Calculated properties

amorphous Ga2O3, O atom (bonded to 3 Ga; 3.19 Å from the defect) at interstitial H (charge +1; as a hydroxyl; nearest metals Ga at 2.4 Å, Ga at 2.5 Å, Ga at 3.0 Å, Ga at 3.3 Å and Ga at 3.4 Å) by r2SCAN (remark: such values missed their lab check; a learned potential made the glass) => quadrupole coupling C_Q of ¹⁷O 5.48 MHz, field-gradient asymmetry η 0.26
atomic F adsorbed on hydroxylated MgO(111), with 13.1 bridging OH per nm², coverage 1.09 per nm², reacted: on 3 Mg, HO came loose from the slab, and in the surface 3 Mg-O bonds opened by r²SCAN+rVV10 (remark: not checked against measurements; other products may be lower) => reactive adsorption energy from the gas (negative if exothermic) -2.39 eV